| Crystal | Case | Theory | Remark | Highest zone-center phonon [cm-1] |
|---|---|---|---|---|
| anti-CdI2-type dititanium oxide | +1% uniaxial strain along [1-100] | HISS | without LO-TO splitting | 511 |